DFT results

Si (C2/m) (+3% biaxial strain in the (001) plane) was studied in hybrid DFT (HSE06), where its calculated smallest direct gap equals 0.739 eV. Experiment gives unstrained Si (Fd-3m) a smallest direct gap of 3.4 eV (300 K). LaCaBa10 (I4/mmm) was studied in DFT (PBEsol), where its volume equals 53.6 Å³/atom.